Calculated properties

formula, space group, method, result
VPtAl2, P4/mmm, r²SCAN, abs(m_spin) on V (SOC) 2.01 Bohr magnetons; abs(m_spin) on Pt (SOC) 0.15 Bohr magnetons
MnSn2Te4, C2/m, r²SCAN+rVV10, abs(m_spin) on Mn (SOC) 4.20 Bohr magnetons
CaPaWO6, P-31c, r²SCAN, abs(m_spin) on Pa (SOC) 0.14 Bohr magnetons; abs(m_spin) on W (SOC) 0.34 Bohr magnetons; net spin magnetic moment including spin–orbit interaction 0.93 μB per formula unit
PuPt2Si2, P4/nmm, r²SCAN, abs(m_spin) on Pu (SOC) 4.69 Bohr magnetons
TlBiVCl6, P-31c, r²SCAN+U+rVV10, abs(m_spin) on V (SOC) 2.49 Bohr magnetons
FrNi(SeO4)2, P-1, r²SCAN+U, abs(m_spin) on Ni (SOC) 1.11 Bohr magnetons
Na3Cd2NpSe6, C2/m, r²SCAN+rVV10, abs(m_spin) on Np (SOC) 2.43 Bohr magnetons
LaPaV2O8, I-4, r²SCAN, abs(m_spin) on Pa (SOC) 0.16 Bohr magnetons; net spin magnetic moment including spin–orbit interaction 1.98 μB per formula unit
Cs2Au2PaTe4, C2/m, r²SCAN+rVV10, abs(m_spin) on Pa (SOC) 0.95 Bohr magnetons
BaCrSn2F8, P-1, r²SCAN+U+rVV10, abs(m_spin) on Cr (SOC) 2.97 Bohr magnetons
Ca2La3Bi3, P63/mcm, r²SCAN+rVV10, abs(m_spin) on La (SOC) 0.19 Bohr magnetons; net spin magnetic moment including spin–orbit interaction 1.78 μB per formula unit
Sr10Cu5W4MoO30, I4/m, r²SCAN+U, abs(m_spin) on Cu (SOC) 0.73 Bohr magnetons
Co2Ir, P6/mmm, r²SCAN, abs(m_spin) on Co (SOC) 2.07 Bohr magnetons; abs(m_spin) on Ir (SOC) 0.66 Bohr magnetons; net spin magnetic moment including spin–orbit interaction 4.55 μB per formula unit
NaTl2Ni2F7, I4/mmm, r²SCAN+U, abs(m_spin) on Ni (SOC) 1.72 Bohr magnetons
Mg2RhIrO6, R3, r²SCAN, abs(m_spin) on Rh (SOC) 0.23 Bohr magnetons; abs(m_spin) on Ir (SOC) 0.56 Bohr magnetons; net spin magnetic moment including spin–orbit interaction 1.66 μB per formula unit
Ca2YbNbO6, Pc, r²SCAN, abs(m_spin) on Yb (SOC) 0.85 Bohr magnetons; net spin magnetic moment including spin–orbit interaction 0.92 μB per formula unit